{"compound": "CsCl-type YTl", "space_group": "Pm3̄m, No. 221", "system": "r2SCAN structure", "method": "PBEsol", "ballistic conductance per area (across the (001) plane) [×10¹⁵ S/m²]": 0.388, "ballistic conductance per area (across the (110) plane) [×10¹⁵ S/m²]": 0.409, "ballistic conductance per area (across the (111) plane) [×10¹⁵ S/m²]": 0.404}
{"compound": "Pca2₁ ZrO₂ with 3.12% Mg on cation sites, compensated by vacancies on 1.56% of O sites", "system": "(001) film at -3% biaxial strain, one quasi-random Zr31MgO63 cell, uniform polarization reversal through the tetragonal structure", "method": "LDA", "remark": "not checked against measurements", "switching barrier [meV per formula unit]": 26.2, "energy of the reversed state relative to the start, with the dopants left in place [meV per formula unit]": 10.7, "spontaneous polarization (half the charge switched along c) [μC/cm²]": 59.1}
{"compound": "gaseous GeCl2(OiPr)⁺", "system": "singlet, cation of: dichloro(isopropoxo)germanium", "method": "ωB97X-D3(BJ)", "remark": "the ion is at best metastable", "shortest Ge-Cl distance (center to ligand) [Å]": 2.042, "longest Ge-Cl distance (center to ligand) [Å]": 2.052, "Ge-O distance [Å]": 1.680, "Cl-Ge-Cl angle [degrees]": 118, "smallest Cl-Ge-O angle [degrees]": 116, "largest Cl-Ge-O angle [degrees]": 127}
{"compound": "CH₃C(C)CH₂ + O → CH₃C(C)CH + OH reaction with all species adsorbed on W(110)", "method": "r²SCAN+rVV10//rev-vdW-DF2", "remark": "not checked against measurements", "reaction energy (each species adsorbed separately) [eV]": 0.64}
{"compound": "Si vacancy near the interface of SiO2 on the polar faces of 4H-SiC (model 4)", "system": "3.8 Å into the 4H-SiC from interface 2, the C face, (000-1), of 4H-SiC against SiO2, at a site bonded to 4 C", "method": "HSE06", "remark": "one site in one model; the defect moves or rebonds away from this site", "net spin moment (charge state +2) [μB]": 0.00, "shortest distance across the vacancy, C-C (charge state +2) [Å]": 1.51}
{"compound": "a-InGaZnO₄ (cooling rate 3 K/ps)", "system": "O atom (bonded to 1 In and 3 Zn at 1.92 to 2.12 Å), defect-free, quenched sample 4", "method": "r2SCAN", "remark": "such values missed their lab check; a learned potential made the glass", "quadrupole coupling C_Q of ¹⁷O [MHz]": 3.22, "field-gradient asymmetry η": 0.32}
{"compound": "B-substituted wurtzite Al₀.₆₇Sc₀.₃₃N (16.7% cation-site substitution)", "system": "(0001) film at +2% biaxial strain, one quasi-random Al24Sc16B8N48 cell", "method": "r²SCAN+rVV10", "effective coordination number of N": 2.7, "mean bond length of N [Å]": 1.770}
{"compound": "pristine Cu(111)", "system": "reaction [CH3S]* + Ru(tmm)(CO)3 → [CH3S]Ru(tmm)(CO)2* + CO (Ru(tmm)(CO)3 = tricarbonyl(trimethylenemethane)ruthenium) at a full inhibitor layer of methanethiol (bound by MeSH → CH3S* + ½ H2; 6.1 per nm²), 1.48 nm² cell, gas at 10 Pa", "method": "transition-state theory on rev-vdW-DF2//r²SCAN+rVV10", "remark": "not checked against measurements; an unconfirmed saddle; with estimated vibrations", "log10 of the net rate per site in s⁻¹, ignoring competing reactions (150 °C)": -19.4, "log10 of the net rate per site in s⁻¹, ignoring competing reactions (250 °C)": -15.8, "log10 of the net rate per site in s⁻¹, ignoring competing reactions (350 °C)": -13.4}
{"compound": "polar orthorhombic (Pca21) HfO2", "system": "(101) film at -3% biaxial strain, single domain, axis 1 the long one and 3 along the polarization as counted from fluorite", "method": "PBEsol", "remark": "not checked against measurements", "piezoelectric constant d33,f of a clamped film (along its normal) [pm/V]": -6.35}
{"compound": "silyl-transfer reaction RhCl₃ + SiH₄ → Rh(SiH₃)Cl₂ + HCl in the gas phase", "method": "CCSD(T)//ωB97X-D3(BJ)", "remark": "not checked against measurements; a ground state's spin is unsure; a large T1 diagnostic", "reaction enthalpy at 298 K [kJ/mol]": -94.0}
{"compound": "HfNF(ads) → HfF(ads) + N(ads) on HfN(100) (Hf/N termination)", "method": "RPBE//rev-vdW-DF2", "remark": "this method puts whole depositions too far uphill; the program warned about an electronic state", "reaction energy (each species adsorbed separately) [eV]": 2.61}
{"compound": "H-terminated Si₀.₅Ge₀.₅(100)-(2×1) surface with one H per dimer atom", "system": "etch step (*Si)2(*SiH)GeH + H2O2(g) → (*Si)2GeH(OH) + *SiH(OH) (H2O2 breaking the Ge-Si dimer bond), at a site where one Ge atom starts bonded to H at 1.54, Si at 2.40, Si at 2.41, Si at 2.44 Å, 1.22 nm² cell", "method": "RPBE//r²SCAN+rVV10", "remark": "not checked against measurements; one random arrangement of the alloy", "reaction energy (from the separated reactants to the product) [eV]": -3.79}